First-principles data

crystal  symmetry  system  functional  remark  result
zinc-blende SiGe  F-43m  Zr migration by the interstitial mechanism, an ordered alloy, path: the lowest for long-range travel, charge 0  DFT-r2SCAN  a doubtful electronic state; not checked against measurements  diffusion barrier at -1.5% volume change under isotropic (hydrostatic) strain 2.166 eV; diffusion barrier at +1.5% volume change under isotropic (hydrostatic) strain 1.982 eV; Em at -2% biaxial (001) in-plane strain, most favourable orientation 2.136 eV; Em at +2% biaxial (001) in-plane strain, most favourable orientation 1.837 eV; migration energy at -1% strain under uniaxial stress along [110], most favorable orientation 2.036 eV; migration energy at +1% strain under uniaxial stress along [110], most favorable orientation 1.962 eV
Al(NMe2)3 adsorbed on Si(100)-(2×1), with one OH and one H on each dimer, and every OH on the same side of the row  -  coverage 0.85 per nm², reacted: AlC6H19N3 (with H from the surface, on O)  rev-vdW-DF2//r2SCAN+rVV10  not checked against measurements; counts from the monomer, though the vapour can be largely dimers; other products may be lower  reactive adsorption energy from the gas (negative if exothermic) -2.86 eV
low quartz (SiO2)  -  N interstitial defect, spin magnetic moments of 1 and 0 μB in charge states -2 and -3, respectively, metastable in charge state -3  DD-r2SCAN  one charge is never the lowest (negative U); an unsure charge correction  trap level Et − Ev (2-/3-) 8.70 eV; trap depth Ec − Et (2-/3-) 1.88 eV
isolated neutral Os–Pt atom pair  -  lowest unrestricted SCF solution located  scalar-relativistic r2SCAN  -  number of excess majority-spin electrons at a distance of 1.6 Å 0.00; number of excess majority-spin electrons at a distance of 1.8 Å 4; number of excess majority-spin electrons at a distance of 2 Å 4; number of excess majority-spin electrons at a distance of 2.2 Å 4
In-Ga-Zn oxide (amorphous, 5:1:6 metal atomic ratio)  -  O atom (neighbours In at 2.13 Å (which has 6 O), In at 2.17 Å (5 O), In at 2.18 Å (5 O), In at 2.23 Å (6 O)), non-defective cell, melt-quench realization 1, spectrum broadened by 1 eV, photon energies calibrated using the experimental ZnO peak  r2SCAN with a full core hole  not checked against measurements; a learned potential made the glass  O K-edge absorption cross section at the 1st of 2 peaks 1.01 Mb; O K-edge XAS peak cross-section (peak 2 of 2) 0.93 Mb
Pt(MeCp)Me3 adsorbed on bare monoclinic HfO2(-111)  -  coverage 0.76 per nm², intact  r2SCAN+rVV10  -  closest bonding distance of adsorbate C to surface Hf 2.89 Å; largest-magnitude change in Pt-C bond length on adsorption (signed) -0.033 Å; largest-magnitude change in C-H bond length on adsorption (signed) 0.011 Å
amorphous WO3 with 4.1 OH/nm² (model of the native oxide on W)  -  reaction O-H* + Ru(dmpd)2 → O-Ru(dmpd)* + Hdmpd (Ru(dmpd)2 = bis(2,4-dimethylpentadienyl)ruthenium), 10 Pa gas pressure, 1.46 nm² cell  transition-state theory on r2SCAN+rVV10  this method missed its lab check on sticking probabilities; a lower path may exist; one patch of a glass that a learned potential made; the saddle may be that of another motion  Arrhenius activation energy at 250 °C, relative to the adsorbed state 0.25 eV; log10 of the attempt frequency for reaction from the adsorbed state in s⁻¹ at 250 °C 13.1; common logarithm of the forward reaction rate coefficient (per second, from the adsorbed state) at 250 °C 10.7; log10(k_rev/s⁻¹) at 250 °C 9.7; lg of the reactive collision probability at the surface at 250 °C 0.0
AlMe2Cl adsorbed on GaN(10-10), with one F on each top Ga and one H on each top N  -  coverage 1.01 per nm², reacted: split into AlCH3FCl (with F from the surface, on F) and CH3 (on Ga), 1 Al-C bond opened  HSE06-D3//r2SCAN+rVV10  not checked against measurements; counts from the monomer, though the vapour can be largely dimers; other products may be lower  reactive adsorption energy from the gas (negative if exothermic) -2.65 eV